Calculated properties

With r²SCAN+rVV10, we obtain for NaTa3O7 (I-4m2) a smallest eigenvalue of the plasma frequency tensor of 0.61 eV, a solar absorptance of a flat surface of 48 %, a −ε1/ε2 at 633 nm of 0.10, an optical reflectivity at a wavelength of 633 nm of 42 %, a luminous transmittance in daylight (10 nm film) of 68 % and a variation of reflectance R with polarisation at 633 nm of 17 points.

Calculations on BaIn (Pm-3m) (wavelength: 633, thickness: 10) with DFT (PBE) yield a smallest eigenvalue of the plasma frequency tensor of 4.23 eV, an optical reflectivity at a wavelength of 633 nm of 73 %, a −ε1/ε2 at 633 nm of 1.12, a perceptual lightness L* of 87, a color coordinate a* of -4 and a b* of 14.

Calculations on ZrHSe (P-6m2) with r²SCAN+rVV10 yield a smallest eigenvalue of the plasma frequency tensor of 5.53 eV, a solar absorptance of a flat surface of 42 %, a −ε1/ε2 at 1064 nm of 4.12, an optical reflectivity at a wavelength of 1064 nm of 91 %, a luminous transmittance in daylight (10 nm film) of 52 % and a variation of reflectance R with polarisation at 1064 nm of 3 points.

With DFT (PBEsol), we obtain for Pt2Ge (I4/mmm) (wavelength: 800, thickness: 10) a smallest eigenvalue of the plasma frequency tensor of 5.88 eV, a median-to-maximum ratio of the plasma frequencies along the three principal axes of 0.66, an optical reflectivity at a wavelength of 800 nm of 65 %, a −ε1/ε2 at 800 nm of 0.37, a perceptual lightness L* of 81 and a color coordinate a* of 1.

Calculations on Hf2BSe (P6_3/mmc) (wavelength: 633, thickness: 10) with r2SCAN meta-GGA yield a smallest eigenvalue of the plasma frequency tensor of 2.11 eV, an optical reflectivity at a wavelength of 633 nm of 47 %, a −ε1/ε2 at 633 nm of 0.00, a perceptual lightness L* of 71, a color coordinate a* of 1 and a b* of 13.

With r2SCAN meta-GGA, we obtain for Sc3ZnC (Pm-3m) (wavelength: 633, thickness: 10) a smallest eigenvalue of the plasma frequency tensor of 2.36 eV, an optical reflectivity at a wavelength of 633 nm of 38 %, a −ε1/ε2 at 633 nm of 0.00, a perceptual lightness L* of 73, a color coordinate a* of -4 and a b* of -11.

Calculations on Sc2TiIrPt2 (P4mm) (wavelength: 633, thickness: 10) with DFT (PBEsol) yield a smallest eigenvalue of the plasma frequency tensor of 2.07 eV, a median-to-maximum ratio of the plasma frequencies along the three principal axes of 1, an optical reflectivity at a wavelength of 633 nm of 52 %, a −ε1/ε2 at 633 nm of 0.27, a perceptual lightness L* of 72 and a color coordinate a* of 7.

Calculations on ZrNbI4 (Cm) (wavelength: 633, thickness: 10) with PBE+D3 yield a smallest eigenvalue of the plasma frequency tensor of 0.13 eV, an energy width ΔE of the transparent range above the lowest plasmon resonance of 0.15 eV, an optical reflectivity at a wavelength of 633 nm of 34 %, a −ε1/ε2 at 633 nm of 0.00, a perceptual lightness L* of 64 and a color coordinate a* of 2.